With r²SCAN, we obtain for Co3PdAs2 (P4mm, No. 99) a maximum local magnetic moment of 1.63 μ_B, a μ_0M_s of 0.00 T, a magnitude of the spin polarization at the Fermi level of 0.00 % and an energy advantage of parallel spin alignment over the best alternative arrangement of -70 meV per magnetic atom.

Calculations on YCo2Cu (R-3m, No. 166) with GGA-PBEsol yield a maximum local magnetic moment of 1.17 μ_B, a μ_0M_s of 0.41 T, a magnitude of the spin polarization at the Fermi level of 32 % and an energy advantage of parallel spin alignment over the best alternative arrangement of 10 meV per magnetic atom.

With r2SCAN+U+rVV10, we obtain for NiCo2SnO6 (R-3, No. 148) a maximum local magnetic moment of 1.64 μ_B, a μ_0M_s of 0.00 T and an energy advantage of parallel spin alignment over the best alternative arrangement of -32 meV per magnetic atom.

With r²SCAN, we obtain for YRuVO6 (P-1, No. 2) a maximum local magnetic moment of 1.01 μ_B, a magnitude of the spin polarization at the Fermi level of 17 % and an energy advantage of parallel spin alignment over the best alternative arrangement of -30.4 meV per magnetic atom.

Calculations on TiNb2O4 (Cm, No. 8) with r2SCAN+U yield a maximum local magnetic moment of 0.73 μ_B, a μ_0M_s of 0.02 T, a magnitude of the spin polarization at the Fermi level of 5 % and an energy advantage of parallel spin alignment over the best alternative arrangement of -15 meV per magnetic atom.

Calculations on ZrFeP (P-62m, No. 189) with r²SCAN yield a maximum local magnetic moment of 2.15 μ_B, a μ_0M_s of 0.00 T, a magnitude of the spin polarization at the Fermi level of 0.00 % and an energy advantage of parallel spin alignment over the best alternative arrangement of -88 meV per magnetic atom.

With r²SCAN, we obtain for Cu2FeGaS4 (P2_1, No. 4) a maximum local magnetic moment of 3.41 μ_B, a μ_0M_s of 0.00 T and an energy advantage of parallel spin alignment over the best alternative arrangement of -261 meV per magnetic atom.

Calculations on Cu13Ta4Ni2WS20 (P-42m, No. 111) with r2SCAN+rVV10 (remark: the magnetic order is undecided) yield a maximum local magnetic moment of 0.46 μ_B, a μ_0M_s of 0.01 T, a magnitude of the spin polarization at the Fermi level of 100 % and an energy advantage of parallel spin alignment over the best alternative arrangement of 0.0 meV per magnetic atom.